Calculated properties

Task: estimate the PBEsol on rescaled r2SCAN geometries result for an unsupported nanowire of diameter 0.96 nm with its axis along [111], made of RuAl [#221] (wire stoichiometry Al14Ru14, 28 atoms in the 1D unit cell) (remark: functionals differ widely on its moments).
Answer: largest local magnetic moment on any atom 0.28 μB, minimum local magnetic moment (negative if antiparallel to the largest) 0.00 μB and sum of local magnetic moments per 28-atom cell 1.76 μB